Task: estimate the r²SCAN+SOC result for Sr substituting for Ca in Ca2RhAl3 (R-3m) (1 in 8).
Answer: substitution energy 0.59 eV

Q: What does PBEsol give for N incorporated on the O sublattice (NO) in sodium peroxide (P6_3/mmc, hexagonal) (1 of 16 replaced)?
A: The substitution energy is 3.26 eV.

Task: estimate the HSE06 result for Al incorporated on the In sublattice (AlIn) (site 1 of 2) in a sheet of indium(III) telluride (1 of 14 replaced).
Answer: calculated widest gap near the Fermi level 1.461 eV and calculated gap between filled and empty levels 1.461 eV

Task: estimate the PBEsol result for a neutral Cr-on-Pt antisite (12-fold site) in CrPt5P (P4/mmm) (28-atom cell, from the pure elements) (remark: doubtful).
Answer: formation energy 0.29 eV

Q: What does PBEsol give for S incorporated on the As sublattice (SAs) in CsKAs2P (Fmmm, orthorhombic) (1 of 12 replaced) (remark: doubtful: the moment doesn't fit the electron count, so bands are partly filled on this k-mesh)?
A: The net spin moment of the cell is 0.778 μB and the largest spin moment on one atom is 0.078 μB.

Task: estimate the PBEsol+D3(BJ) result for the (11-20) surface plane of Ba2AuN (R3m, rhombohedral) (4.0 Å thick) (remark: doubtful: it includes the strain energy of another functional's geometry).
Answer: surface energy 0.69 J/m2

Q: What does LDA give for Se substituting for O (site 2 of 4) in SrBi2O4 (C2/m) (1 in 16) (remark: doubtful: it includes the strain energy of another functional's geometry)?
A: The substitution energy is 2.63 eV.

Task: estimate the SevenNet-l3i5 (machine-learned potential) result for Ga substituting for Zn in CuZnAs (F-43m) (1 in 8).
Answer: substitution energy -0.01 eV

Q: What does HSE06 give for a neutral Ta-on-Pd antisite in Ta2Nb5Pd (I4/mmm) (32-atom cell)?
A: The density of states within about 0.4 eV of the Fermi level is 0.867 states/eV per atom.

Task: estimate the MN12-L result for Ir incorporated on the Pt sublattice (IrPt) (next to 3 Pd and 9 Pt) in Pt6Pd2Cu (P-6m2, hexagonal) (dopant: Ir, 16.7%).
Answer: density of states within about 0.4 eV of the Fermi level 1.151 states/eV per atom

Task: estimate the PBEsol result for the (100) surface plane of Y2RhNiAl (Imm2, orthorhombic) (4.1 Å thick) (remark: doubtful).
Answer: density of states within about 0.2 eV of the Fermi level 0.804 states/eV per atom

Task: estimate the HISS result for a neutral Pd-on-Sc antisite (next to 8 Pd and 6 Sc) in Sc4IrPd3 (P4/mmm) (32-atom cell).
Answer: density of states within about 0.4 eV of the Fermi level 0.402 states/eV per atom

Task: estimate the PBEsol result for Cr incorporated on the Ge sublattice (CrGe) in ilmenite-type zinc metagermanate (1 of 8 replaced).
Answer: substitution energy 0.04 eV

Q: What does rVV10 give for a two-dimensional (2D) nanosheet of TiNbSe (P4/nmm, tetragonal) (1 ML)?
A: The formation energy is -0.64 eV/atom.

Task: estimate the r²SCAN result for the (100) surface plane of SrMgAu5 (I-4m2, tetragonal) (10.7 Å thick).
Answer: mean distance to the nearest neighbour 2.825 Å, distance between the film's outermost nuclei 9.773 Å and shortest distance between two atoms 2.677 Å

Q: What does PBEsol give for Bi4Te3 (C2/m, monoclinic)?
A: The lattice constant a is 7.670 Å, the lattice constant b is 4.445 Å, the lattice constant c is 14.10 Å, the density is 8.557 g/cm³, the mean distance to the nearest neighbour is 3.092 Å and the mean distance from Bi to its 3 nearest neighbours is 3.065 Å.
Measurements on Bi4Te3 (pilsenite, R-3m) find a density of 8.45 g/cm³.